Computed values

## a free-standing (101) film of 5 cation layers cut from monoclinic (P21/c) Hf0.5Zr0.5O2, Hf and Zr in alternate planes, bare
r2SCAN+rVV10 results
remark: not checked against measurements; the k-mesh can miss a band edge
bulk-based electron affinity of the surface with the higher vacuum level: 3.03 eV
electron affinity measured from the bulk EC to the lower of the two surface vacuum levels: 2.33 eV